Simulation summary

GaN(0001) carrying 3 Cl per 4 outermost Ga, one impact of a neutral 35 eV Ar atom, normal incidence aimed 1.42 Å from Cl and 0.16 Å from Ga, these being 1.8 Å above and 0.1 Å below the top respectively, slab at 0 K by r²SCAN molecular dynamics (remark: one trajectory, not a mean) => greatest depth of the Ar (below the host's highest atom, negative above it) -0.86 Å, closest approach of the projectile to any Cl atom 1.83 Å, closest approach of the projectile to any Ga atom 1.65 Å, closest approach of the projectile to any N atom 1.93 Å
cadmium telluride (CdTe), copper-on-cadmium substitution, spin-polarized, total moment 1 μB at charge state 0 and 0 μB at charge state -1 by r2SCAN meta-GGA => mass-weighted displacement ΔQ between the charge states (0/-1) 2.30 amu^½ Å, largest displacement of an atom between the charge states (0/-1) 0.06 Å